Calculated properties

At the r2SCAN, of the electrons alone, at long wavelengths level, wurtzite MgTe shows a birefringence magnitude of 0.022 and an optical refractive index of 2.226.